DFT results

Crystal	Symmetry	System	Method	Remark	Surface energy [J/m2]
Hf2NiAl3	No. 166	(11-20) slab	r2SCAN meta-GGA	-	2.1
Co2Sn	Cmcm	(111) surface	r2SCAN meta-GGA	perhaps lowered by a distortion	0.6